DFT results

compound; space group; system; functional; calculated direct band gap [eV]
PbSnZr₂O₆; No. 123; -; revPBE; 2.104
SnGeSb₄Te₈; -; ultrathin sheet, uniaxial strain εxx = -1%, x ∥ shortest lattice vector; HSE03; 0.909